First-principles data

| Crystal | Symmetry | Method | Remark | Result |
|---|---|---|---|---|
| FeCrO3 | R-3 | PBE+U | - | cell volume per atom 10.3 Å3/atom |
| GaVO4 | Fd-3m | r²SCAN | - | theoretical density 4.44 g/cm3; energy relative to the most stable decomposition products 133 meV per atom; E_coh 5.32 eV per atom |
| Li3SmAl4 | I-42d | the learned potential PET-OMat, at its own relaxed structure and not DFT's | - | volume from machine-learning force field relaxation without DFT refinement 18.10 Å3/atom; formation energy from geometry optimization with a machine learning interatomic potential alone -0.187 eV per atom; MLIP hull distance at the MLIP-optimized geometry 127 meV per atom |
| Na23Tb3Mn10O36 | P1 | r2SCAN+U | - | heat of formation -2.09 eV per atom |
| LiSr2TlGe2 | Pmc2_1 | GGA-PBE | - | magnetic moment 0.00 μB per atom |
| LiTmS2 | R-3m | HSE | 4f levels left out | calculated Eg^dir 4.14 eV |
| lorandite (TlAsS2) | - | r²SCAN | - | negative of the reaction energy for O2 uptake 3.91 eV per molecule; O2 uptake by weight in the first reaction step 9.3 % |
| RbTl4Cl5 | Pmn2_1 | PET-MAD, harmonic, on a structure that the potential relaxed and DFT didn't | - | lowest zone-center optical phonon frequency (MLIP, imaginary shown as negative) -11 cm^-1; ML-potential frequency of the top Gamma-point phonon excluding the LO shift 174 cm^-1; minimum phonon frequency over cell-doubling q-points with a machine-learned interatomic potential (negative values denote imaginary frequencies) -11 cm^-1; MLIP minimum phonon frequency ω_min (negative if imaginary, otherwise 0) -11 cm^-1; highest phonon wavenumber calculated with a machine-learning force field 178 cm^-1 |